compound; space group; system; theory; result
Mo3AsP2; R32; R32 order with 58% unlike pairs; r2SCAN; "near-Fermi-level density of states (DOS, window half-width ≈ 0.4 eV) 0.400 states/eV per atom; energy difference ΔE with respect to the R32 arrangement having 67% dissimilar-atom pairs -13.72 meV/atom"
PdAg2Cu3Sn6; P3m1; uniaxial strain ∥ [0001]: +2%, transverse dimensions constant; vdW-DF-cx; near-Fermi-level density of states (DOS, window half-width ≈ 0.4 eV) 0.372 states/eV per atom
Ta2Nb2MoP5; P-6m2; ordered, space group P-6m2, 0% unlike pairs; PBEsol; "near-Fermi-level density of states (DOS, window half-width ≈ 0.4 eV) 0.303 states/eV per atom; energy difference ΔE with respect to the P-6m2 arrangement having 13% dissimilar-atom pairs -2.748 meV/atom"
NiSi2P3; Cc; -; LDA; near-Fermi-level density of states (DOS, window half-width ≈ 0.4 eV) 0.369 states/eV per atom
Mg2In3MnS8; R-3m; P = 0.5 GPa; HLE17; "near-Fermi-level density of states (DOS, window half-width ≈ 0.4 eV) 0.164 states/eV per atom; electron spin polarization in an energy window around E_F 94.67 %; largest local magnetic moment (spin contribution) 4.227 μ_B"
LaTeO; Cmce; under biaxial strain of +0.5% in the (001) plane; mBEEF; near-Fermi-level density of states (DOS, window half-width ≈ 0.4 eV) 0.180 states/eV per atom
TaW3S5Se3; Cm; under biaxial strain of +2% in the (100) plane, other dimensions fixed; vdW-DF-cx; near-Fermi-level density of states (DOS, window half-width ≈ 0.4 eV) 0.245 states/eV per atom
InSb4Te7; P-3m1; -; MS2; near-Fermi-level density of states (DOS, window half-width ≈ 0.4 eV) 0.250 states/eV per atom
TaMoO5; P4/nmm; -; LDA; near-Fermi-level density of states (DOS, window half-width ≈ 0.4 eV) 0.354 states/eV per atom
CoNi4Ru2Si4; P3m1; -; LDA; near-Fermi-level density of states (DOS, window half-width ≈ 0.4 eV) 0.743 states/eV per atom
Ti3Co3RuAl; C222_1; +2.25% shear deformation between [100] and [010]; r2SCAN; "near-Fermi-level density of states (DOS, window half-width ≈ 0.4 eV) 0.398 states/eV per atom; electron spin polarization in an energy window around E_F 79.07 %; largest local magnetic moment (spin contribution) 1.216 μ_B; E_strain 2.242 meV/atom; σ_shear 2.410 GPa"
NbSn3S5Se3; Cm; P = 0.5 GPa; LAK; near-Fermi-level density of states (DOS, window half-width ≈ 0.4 eV) 0.305 states/eV per atom
Mn3NP; Cmcm; ↑↓↑↓ spin stacking of (100) planes; OFR2; "near-Fermi-level density of states (DOS, window half-width ≈ 0.4 eV) 0.505 states/eV per atom; largest local magnetic moment (spin contribution) 3.231 μ_B"
Sn2CdS3; I4/mmm; I4mm configuration; r2SCAN+D3(BJ); "near-Fermi-level density of states (DOS, window half-width ≈ 0.4 eV) 0.061 states/eV per atom; energy relative to the ordered I4/mmm structure 0.000 meV/atom"
SnIn6Te10; R-3m; -; rVV10; near-Fermi-level density of states (DOS, window half-width ≈ 0.4 eV) 0.420 states/eV per atom
carbon dioxide (CO2); Fm-3m; P = 6 GPa; LDA; near-Fermi-level density of states (DOS, window half-width ≈ 0.4 eV) 0.603 states/eV per atom